compound & system & theory & remark & thermochemical threshold energy at 0 K [eV] \\
\hline
gas-phase dissociative ionization e⁻ + SbH2(OtBu) → SbH2 + OtBu⁺ (rearranged) + 2 e⁻ & - & PBE0-D3(BJ)//ωB97X-D3(BJ) & not checked against measurements & 8.49 \\
the gas-phase ion-pair formation e⁻ + MnCp(CO)(N2) → MnCp(CO)⁻ + N2⁺ + e⁻ & - & B2GP-PLYP-D3(BJ)//ωB97X-D3(BJ) & not checked against measurements; a ground state's spin is unsure; spin-contaminated & 15.52 \\
the gas-phase dissociative ionization e⁻ + MoCl5(py) → MoCl5⁺ + pyridine + 2 e⁻ & py: pyridine & ωB97M-V//ωB97X-D3(BJ) & not checked against measurements & 10.57 \\
gas-phase dissociative electron attachment e⁻ + BMe2(CH2Ph) → BMe(CH2Ph) + CH3⁻ & - & ωB97M-V//ωB97X-D3(BJ) & not checked against measurements & 4.47 \\